Simulation summary

With DFT-r2SCAN, we obtain for monoclinic O7 Ti1 V2 (space group C2/m) a calculated density of 3.65 g/cm^3, an energy relative to competing phases of 59 meV atom⁻¹ and a crystal binding energy relative to isolated atoms of 6.08 eV per atom.
With r²SCAN+rVV10, we obtain for V13S27 (space group P21) a calculated density of 3.39 g/cm^3, an energy relative to competing phases of 37 meV atom⁻¹, a crystal binding energy relative to isolated atoms of 4.68 eV per atom and an electronic density of states at the Fermi level N(E_F) of 0.18 per eV per atom.
With r²SCAN+rVV10, we obtain for HgV2O6 (space group Pbca) a calculated density of 6.37 g/cm^3, an energy relative to competing phases of -22 meV atom⁻¹ and a crystal binding energy relative to isolated atoms of 5.18 eV per atom.
Calculations on orthorhombic Ir1 Mo4 O12 Sc1 (space group Cmm2) with r²SCAN+U yield a calculated density of 6.57 g/cm^3 and an electronic density of states at the Fermi level N(E_F) of 0.068 per eV per atom.
With DFT-r2SCAN, we obtain for orthorhombic Ag1 S3 Ta1 (space group Pnma) a calculated density of 5.55 g/cm^3, an energy relative to competing phases of 32 meV atom⁻¹ and a crystal binding energy relative to isolated atoms of 4.72 eV per atom. Measurements on Ag1 S3 Ta1 (phase not stated) find a density of 6.82 g/cm³ (orthorhombic, layered).
Calculations on tetragonal Os4 Sc2 W1 Zr1 (space group P4/mmm) with DFT-r2SCAN yield a calculated density of 14.37 g/cm^3, an energy relative to competing phases of 2 meV atom⁻¹, a crystal binding energy relative to isolated atoms of 7.22 eV per atom and an electronic density of states at the Fermi level N(E_F) of 0.15 per eV per atom.
With r²SCAN+rVV10, we obtain for tetragonal Ba39 Bi16 O16 Tc1 (space group I4/mmm) a calculated density of 6.22 g/cm^3, an energy relative to competing phases of 84 meV atom⁻¹, a crystal binding energy relative to isolated atoms of 4.36 eV per atom and an electronic density of states at the Fermi level N(E_F) of 0.00 per eV per atom.
Calculations on orthorhombic La2 Na1 Pd3 (space group Cmcm) with DFT-r2SCAN yield a calculated density of 6.93 g/cm^3, an energy relative to competing phases of 110 meV atom⁻¹, a crystal binding energy relative to isolated atoms of 4.16 eV per atom and an electronic density of states at the Fermi level N(E_F) of 0.43 per eV per atom.
With DFT-r2SCAN, we obtain for hexagonal Mo1 Nb1 Ni6 (space group P-6m2) a calculated density of 9.53 g/cm^3, an energy relative to competing phases of 39 meV atom⁻¹, a crystal binding energy relative to isolated atoms of 5.11 eV per atom and an electronic density of states at the Fermi level N(E_F) of 0.67 per eV per atom.
Calculations on orthorhombic Al2 Li1 Mg2 P1 Te4 (space group C222_1) with DFT-r2SCAN yield a calculated density of 3.73 g/cm^3, an energy relative to competing phases of 90 meV atom⁻¹ and a crystal binding energy relative to isolated atoms of 3.29 eV per atom.
With DFT-r2SCAN, we obtain for hexagonal Gd4 Ni1 O13 Si3 (space group P6_3) a calculated density of 6.47 g/cm^3, an energy relative to competing phases of 28 meV atom⁻¹ and a crystal binding energy relative to isolated atoms of 6.66 eV per atom.
With r²SCAN+rVV10, we obtain for tetragonal Mg1 S6 Si2 Sr1 (space group I4/mcm) a calculated density of 2.54 g/cm^3, an energy relative to competing phases of 91 meV atom⁻¹ and a crystal binding energy relative to isolated atoms of 4.44 eV per atom.
With r²SCAN+rVV10, we obtain for monoclinic S3 Ta1 (space group P2_1/m) a calculated density of 5.78 g/cm^3, an energy relative to competing phases of 142 meV atom⁻¹ and a crystal binding energy relative to isolated atoms of 5.22 eV per atom. Measurements on S3 Ta1 (phase not stated) find a density of 5.959 g/cm³ (x-ray).
Calculations on orthorhombic Be5 Hg3 Te10 Zn2 (space group C222) with DFT-r2SCAN yield a calculated density of 6.30 g/cm^3, an energy relative to competing phases of 23 meV atom⁻¹ and a crystal binding energy relative to isolated atoms of 2.68 eV per atom.
Calculations on monoclinic Al1 As1 Ge2 O8 (space group C2/c) with r²SCAN+rVV10 yield a calculated density of 5.82 g/cm^3, an energy relative to competing phases of 41 meV atom⁻¹ and a crystal binding energy relative to isolated atoms of 5.18 eV per atom.
Calculations on tetragonal La2 Pb1 Sb2 Te3 (space group P4/nmm) with r²SCAN+rVV10 yield a calculated density of 7.29 g/cm^3, an energy relative to competing phases of 21 meV atom⁻¹, a crystal binding energy relative to isolated atoms of 4.31 eV per atom and an electronic density of states at the Fermi level N(E_F) of 0.26 per eV per atom.
With r²SCAN+rVV10, we obtain for tetragonal Nb5 Se4 (space group I4/m) a calculated density of 7.69 g/cm^3, an energy relative to competing phases of 1 meV atom⁻¹, a crystal binding energy relative to isolated atoms of 5.78 eV per atom and an electronic density of states at the Fermi level N(E_F) of 0.53 per eV per atom.
With DFT-r2SCAN, we obtain for orthorhombic Mn3 N1 (space group Cmcm) a calculated density of 6.19 g/cm^3, an energy relative to competing phases of 17 meV atom⁻¹, a crystal binding energy relative to isolated atoms of 3.98 eV per atom and an electronic density of states at the Fermi level N(E_F) of 0.46 per eV per atom.
Calculations on hexagonal B2 Ir1 (space group P6_3/mmc) with DFT-r2SCAN yield a calculated density of 12.46 g/cm^3, an energy relative to competing phases of 115 meV atom⁻¹, a crystal binding energy relative to isolated atoms of 6.54 eV per atom and an electronic density of states at the Fermi level N(E_F) of 0.36 per eV per atom.
Calculations on rhombohedral K1 O3 Rb1 Sn2 (space group R-3m) with DFT-r2SCAN yield a calculated density of 4.35 g/cm^3, an energy relative to competing phases of 9 meV atom⁻¹ and a crystal binding energy relative to isolated atoms of 3.92 eV per atom.
With DFT-HSE06, we obtain for monoclinic Au1 Cs1 Cu11 O16 Sr3 (space group C2/m) a calculated density of 5.49 g/cm^3 and an energy relative to competing phases of 55 meV atom⁻¹.
Calculations on monoclinic O6 P1 Sb1 Sr2 (space group P2_1) with DFT-r2SCAN yield a calculated density of 4.38 g/cm^3 and a crystal binding energy relative to isolated atoms of 5.37 eV per atom.
With DFT-r2SCAN, we obtain for tetragonal Cu4 Na1 Ni20 Ta4 Te4 (space group P4/mmm) a calculated density of 9.12 g/cm^3, an energy relative to competing phases of 10 meV atom⁻¹, a crystal binding energy relative to isolated atoms of 4.81 eV per atom and an electronic density of states at the Fermi level N(E_F) of 0.29 per eV per atom.
Calculations on tetragonal Nb1 O6 V2 (space group P4_2/mnm) with DFT-r2SCAN yield a calculated density of 5.10 g/cm^3, an energy relative to competing phases of 8 meV atom⁻¹, a crystal binding energy relative to isolated atoms of 6.40 eV per atom and an electronic density of states at the Fermi level N(E_F) of 0.30 per eV per atom.
Calculations on monoclinic In5 Te6 (space group C2/m) with r²SCAN+rVV10 yield a calculated density of 6.65 g/cm^3, an energy relative to competing phases of 26 meV atom⁻¹, a crystal binding energy relative to isolated atoms of 2.97 eV per atom and an electronic density of states at the Fermi level N(E_F) of 0.25 per eV per atom.
Calculations on TeSe3 (space group P3121) with r²SCAN+rVV10 yield a calculated density of 5.24 g/cm^3, an energy relative to competing phases of 35 meV atom⁻¹ and a crystal binding energy relative to isolated atoms of 2.61 eV per atom.
With DFT-r2SCAN, we obtain for ScZr23N32 (space group Pm) a calculated density of 6.19 g/cm^3, an energy relative to competing phases of 30 meV atom⁻¹ and an electronic density of states at the Fermi level N(E_F) of 0.13 per eV per atom.
Calculations on Ba6Cu4Sc3InO10S4 (space group Amm2) with DFT-r2SCAN yield a calculated density of 5.71 g/cm^3, an energy relative to competing phases of 26 meV atom⁻¹ and a crystal binding energy relative to isolated atoms of 5.41 eV per atom.
Calculations on hexagonal Ag1 Al2 Au1 O4 (space group P-6m2) with DFT-r2SCAN yield a calculated density of 7.93 g/cm^3, an energy relative to competing phases of 11 meV atom⁻¹ and a crystal binding energy relative to isolated atoms of 5.24 eV per atom.
Calculations on triclinic Mo2 Ni6 O17 Sb2 (space group P-1) with r²SCAN+U+rVV10 yield a calculated density of 5.57 g/cm^3 and an energy relative to competing phases of 88 meV atom⁻¹.
With DFT-r2SCAN, we obtain for Ac2AsSe (space group R-3m) a calculated density of 7.76 g/cm^3, an energy relative to competing phases of -16 meV atom⁻¹, a crystal binding energy relative to isolated atoms of 5.14 eV per atom and an electronic density of states at the Fermi level N(E_F) of 0.36 per eV per atom.
Calculations on monoclinic Ag11 O36 V12 (space group Cm) with DFT-r2SCAN yield a calculated density of 5.31 g/cm^3, an energy relative to competing phases of 12 meV atom⁻¹, a crystal binding energy relative to isolated atoms of 5.08 eV per atom and an electronic density of states at the Fermi level N(E_F) of 0.20 per eV per atom.